La3Ag3Ga8 (Immm, no. 71) by r²SCAN -> formation energy -0.55 eV per atom
gamma0-Li2ZnSiO4 by r²SCAN -> formation energy -2.49 eV per atom
CuNi2Fe3(PO4)6 (R3) by r²SCAN+U -> formation energy -1.94 eV per atom
Sr2Ag3 (Cmcm, no. 63) by r²SCAN -> formation energy -0.27 eV per atom